Calculated properties

Within GGA-PBE, Ga3AlN4 (Pm) (-0.75% biaxial strain in the (001) plane) is found to have a lattice parameter a of 5.155 Å, a b lattice parameter of 3.171 Å, a lattice constant c of 5.557 Å, a D_calc of 5.340 g/cm³, an avg. NN distance rNN of 1.929 Å and a shortest Al nearest-neighbour distance of 1.901 Å.
In the lab, NaSbO3 (R-3) shows a = 5.301, c = 15.932 Å (brizziite) and a density of 4.8 g/cm³ (powder, commercial grade, about 95% pure). Within r2SCAN meta-GGA, ilmenite sodium antimonate (R-3) is found to have a lattice parameter a of 5.310 Å, a lattice constant c of 15.86 Å, a D_calc of 4.959 g/cm³ and an avg. NN distance rNN of 2.050 Å.
RuCo4Si10 (C2/m) (-1.5% uniaxial strain along [010]) was studied in GGA-PBE, where its lattice parameter a equals 12.30 Å, its b lattice parameter equals 3.752 Å, its lattice constant c equals 9.266 Å, its D_calc equals 5.202 g/cm³, its avg. NN distance rNN equals 2.306 Å and its shortest Co nearest-neighbour distance equals 2.280 Å.
Within GGA-PBE, MnCoPtNi (Pmmm) is found to have a lattice parameter a of 3.681 Å, a b lattice parameter of 3.694 Å, a lattice constant c of 3.729 Å, a D_calc of 12.04 g/cm³, an avg. NN distance rNN of 2.608 Å and a shortest Ni nearest-neighbour distance of 2.608 Å.
Within PBE+D3(BJ), SnHf2MoS8 (P3m1) is found to have a lattice parameter a of 3.528 Å, a lattice constant c of 22.86 Å, a D_calc of 5.582 g/cm³ and an avg. NN distance rNN of 2.515 Å.
CdHgSe2 (P3m1) (-2.4% uniaxial strain along [1-100]) was studied in GGA-PBE, where its lattice parameter a equals 4.348 Å, its lattice constant c equals 7.235 Å, its D_calc equals 6.487 g/cm³, its avg. NN distance rNN equals 2.686 Å, its shortest Hg nearest-neighbour distance equals 2.695 Å and its maximum first-shell Hg–neighbour separation r_max equals 2.712 Å.
LaTiTaO6 (Pna21) (-1.5% biaxial strain in the (001) plane) was studied in GGA-PBE, where its lattice parameter a equals 10.93 Å, its b lattice parameter equals 5.393 Å, its lattice constant c equals 7.688 Å, its D_calc equals 6.795 g/cm³, its avg. NN distance rNN equals 1.973 Å and its shortest O nearest-neighbour distance equals 1.861 Å.
Within GGA-PBE, C2Si (P3m1) (biaxial ε∥ = -1.2%, (0001) plane) is found to have a lattice parameter a of 2.906 Å, a lattice constant c of 7.230 Å, a D_calc of 3.272 g/cm³, an avg. NN distance rNN of 1.715 Å, a shortest Si nearest-neighbour distance of 1.813 Å and a maximum first-shell Si–neighbour separation r_max of 1.893 Å.
Cs5LiSe3 (P-62m) (at 2 GPa) was studied in GGA-PBE, where its lattice parameter a equals 9.145 Å, its lattice constant c equals 4.907 Å, its D_calc equals 4.244 g/cm³ and its avg. NN distance rNN equals 3.051 Å.
ordered Sn0.25Ge0.25Si0.5O2 (Imm2) was studied in GGA-PBEsol, where its lattice parameter a equals 6.179 Å, its b lattice parameter equals 6.321 Å, its lattice constant c equals 5.761 Å, its D_calc equals 5.543 g/cm³, its avg. NN distance rNN equals 1.812 Å and its shortest Ge nearest-neighbour distance equals 1.886 Å.
Sn3Se2Te (I4/mmm) was studied in GGA-PBEsol, where its lattice parameter a equals 4.294 Å, its lattice constant c equals 18.19 Å, its D_calc equals 6.356 g/cm³, its avg. NN distance rNN equals 2.974 Å, its shortest Se nearest-neighbour distance equals 2.950 Å and its maximum first-shell Se–neighbour separation r_max equals 3.039 Å.
Measurements on unstrained ZnO (hexagonal, P63mc) find a density of 5.66 g/cm³. Measurements on unstrained ZnO (wurtzite, P63mc) find a = 3.25, c = 5.206 Å (powder, biosynthesised at pH 12, crystallite size about 15 nm, X-ray diffraction). Within GGA-PBEsol, zinc oxide (ZnO) (ε_[11-20] = +0.5%, uniaxial) is found to have a lattice parameter a of 3.236 Å, a lattice constant c of 5.218 Å, a D_calc of 5.691 g/cm³, an avg. NN distance rNN of 1.974 Å, a shortest O nearest-neighbour distance of 1.974 Å and a maximum first-shell O–neighbour separation r_max of 1.981 Å.
Within GGA-PBE, Fe2CoCu (P2/m) (biaxial ε∥ = +2.4%, (001) plane) is found to have a lattice parameter a of 4.525 Å, a b lattice parameter of 2.584 Å, a lattice constant c of 4.378 Å, a D_calc of 8.112 g/cm³, an avg. NN distance rNN of 2.536 Å and a shortest Fe nearest-neighbour distance of 2.536 Å.
HfNb3O8 (Immm) was studied in r2SCAN meta-GGA, where its lattice parameter a equals 6.056 Å, its b lattice parameter equals 6.815 Å, its lattice constant c equals 6.966 Å, its D_calc equals 6.761 g/cm³, its avg. NN distance rNN equals 2.022 Å and its shortest O nearest-neighbour distance equals 1.958 Å.
Experimentally, unstrained C (3R graphite, R-3m) has a = 2.46 Å. Experimentally, unstrained C (phase not stated) has a density of 3.5 g/cm³ (293 K, higher of two allotrope values). Within rev-vdW-DF2, rhombohedral graphite (carbon) (R-3m) (biaxial ε∥ = -0.75%, (0001) plane) is found to have a lattice parameter a of 2.447 Å, a lattice constant c of 9.959 Å, a D_calc of 2.317 g/cm³, an avg. NN distance rNN of 1.413 Å, a shortest C nearest-neighbour distance of 1.413 Å and a maximum first-shell C–neighbour separation r_max of 1.413 Å.
K2Na4Mn3O6 (C2/c) was studied in PBE+U, where its lattice parameter a equals 12.71 Å, its b lattice parameter equals 13.12 Å, its lattice constant c equals 6.425 Å and its lattice parameter β (conventional cell) equals 118.5 °.
Within GGA-PBE, Mg2TbCo9 (P6_3/mmc) is found to have a lattice parameter a of 4.892 Å and a lattice constant c of 15.65 Å.
Within PBE+U, KCrV2O7 (P2/c) is found to have a lattice parameter a of 8.353 Å, a b lattice parameter of 4.938 Å, a lattice constant c of 6.977 Å and a lattice parameter β (conventional cell) of 101.6 °.
Within GGA-PBE, ordered GaP0.4As0.4Sb0.2 (R3m) (biaxial ε∥ = +1.5%, (0001) plane) is found to have a lattice parameter a of 4.123 Å, a lattice constant c of 49.55 Å, a D_calc of 4.659 g/cm³, an avg. NN distance rNN of 2.457 Å, a shortest As nearest-neighbour distance of 2.488 Å and a maximum first-shell As–neighbour separation r_max of 2.514 Å.
Within GGA-PBE, Y3Fe4Co9B2 (P6/mmm) is found to have a lattice parameter a of 5.044 Å and a lattice constant c of 10.66 Å.
ordered AlP0.5As0.5 (R3m) (under an applied pressure of 2 GPa) was studied in GGA-PBE, where its lattice parameter a equals 3.937 Å, its lattice constant c equals 19.30 Å, its D_calc equals 3.074 g/cm³, its avg. NN distance rNN equals 2.390 Å, its shortest Al nearest-neighbour distance equals 2.368 Å and its maximum first-shell Al–neighbour separation r_max equals 2.454 Å.
MgCo6Ge3Si3 (P-6m2) (under an applied pressure of 6 GPa) was studied in GGA-PBE, where its lattice parameter a equals 4.941 Å, its lattice constant c equals 7.489 Å, its D_calc equals 7.133 g/cm³, its avg. NN distance rNN equals 2.363 Å, its shortest Mg nearest-neighbour distance equals 2.528 Å and its maximum first-shell Mg–neighbour separation r_max equals 2.528 Å.
Within GGA-PBEsol, KLaTi2O6 (Amm2) (biaxial ε∥ = +2%, (001) plane) is found to have a lattice parameter a of 7.957 Å, a b lattice parameter of 5.605 Å, a lattice constant c of 5.427 Å, a D_calc of 5.073 g/cm³, an avg. NN distance rNN of 2.084 Å and a shortest O nearest-neighbour distance of 1.921 Å.
When InSb (cubic, F-43m) is measured, the density is 5.789 g/cm³ (single crystal, 298 K). beta-tin-type indium antimonide (I-4m2) was studied in r2SCAN meta-GGA, where its lattice parameter a equals 5.853 Å, its lattice constant c equals 3.221 Å, its D_calc equals 7.121 g/cm³, its avg. NN distance rNN equals 3.035 Å, its shortest Sb nearest-neighbour distance equals 3.035 Å and its maximum first-shell Sb–neighbour separation r_max equals 3.221 Å.
LaPb2TaO6 (C2/m) was studied in r2SCAN meta-GGA, where its lattice parameter a equals 10.07 Å, its b lattice parameter equals 5.904 Å, its lattice constant c equals 6.270 Å, its D_calc equals 8.859 g/cm³, its avg. NN distance rNN equals 2.128 Å and its lattice parameter β (conventional cell) equals 123.4 °.
Ag2Cu2PF (P4mm) was studied in DFT-LDA, where its lattice parameter a equals 4.158 Å, its lattice constant c equals 4.989 Å, its D_calc equals 7.562 g/cm³, its avg. NN distance rNN equals 2.227 Å, its shortest F nearest-neighbour distance equals 2.167 Å and its maximum first-shell F–neighbour separation r_max equals 2.424 Å.
In experiments on unstrained SiC (4-layer polytype, P63mc), the density is 3.2 g/cm³ (ceramic, sintered, mixed 4H/6H, powder with 1.69 wt% O). In experiments on unstrained SiC (4H, P63mc), a = 3.073, c = 10.115 Å. Within GGA-PBE, 4H-silicon carbide (biaxial ε∥ = -1.6%, (0001) plane) is found to have a lattice parameter a of 3.044 Å, a lattice constant c of 10.16 Å, a D_calc of 3.266 g/cm³, an avg. NN distance rNN of 1.872 Å, a shortest Si nearest-neighbour distance of 1.871 Å and a maximum first-shell Si–neighbour separation r_max of 1.900 Å.
Within PBE+D3(BJ), In3GaTeSe3 (Cm) (+2% uniaxial strain along [001]) is found to have a lattice parameter a of 16.79 Å, a b lattice parameter of 4.009 Å, a lattice constant c of 7.132 Å, a D_calc of 5.454 g/cm³, an avg. NN distance rNN of 2.631 Å and a shortest Ga nearest-neighbour distance of 2.536 Å.
Within GGA-PBE, SnC3 (P-4m2) is found to have a lattice parameter a of 2.982 Å, a lattice constant c of 4.666 Å, a D_calc of 6.193 g/cm³, an avg. NN distance rNN of 1.809 Å, a shortest Sn nearest-neighbour distance of 2.118 Å and a maximum first-shell Sn–neighbour separation r_max of 2.118 Å.
W2O3Se3 (Cmm2) (under an applied pressure of 1 GPa) was studied in PBE+D3(BJ), where its lattice parameter a equals 7.084 Å, its b lattice parameter equals 9.574 Å, its lattice constant c equals 5.582 Å, its D_calc equals 5.724 g/cm³, its avg. NN distance rNN equals 2.037 Å and its shortest O nearest-neighbour distance equals 1.712 Å.
In2GaAlSb4 (P3m1) (+1.2% biaxial strain in the (0001) plane) was studied in GGA-PBEsol, where its lattice parameter a equals 4.517 Å, its lattice constant c equals 14.61 Å, its D_calc equals 5.234 g/cm³, its avg. NN distance rNN equals 2.727 Å, its shortest Ga nearest-neighbour distance equals 2.664 Å and its maximum first-shell Ga–neighbour separation r_max equals 2.725 Å.
Within GGA-PBEsol, Ta2NbSi6 (C222) (+2% biaxial strain in the (001) plane) is found to have a lattice parameter a of 4.860 Å, a b lattice parameter of 8.421 Å, a lattice constant c of 6.517 Å, a D_calc of 7.761 g/cm³, an avg. NN distance rNN of 2.568 Å and a shortest Nb nearest-neighbour distance of 2.601 Å.